α-AlF$_3$(01$\bar{1}$2) carrying one AlF$_3$ adspecies, ligand transfer F* + SiCl3(CH3) → Cl* + SiFCl2(CH3), which hands Cl to the added Al atom (originally bonded to 5 F), 1.92 nm² surface cell
functional: r2SCAN+rVV10
length of the new Cl-Al bond in the product: 2.06 Å

clean a-Al$_2$O$_3$, ligand transfer O* + SO2Cl2 → O-SO2Cl* + Cl*, which hands Cl to a top Al atom (originally bonded to 3 O), 1.11 nm² surface cell
functional: r2SCAN+rVV10
remark: one patch of a glass that a learned potential made
length of the new Cl-Al bond in the product: 2.11 Å
length of the new S-O bond in the product: 1.50 Å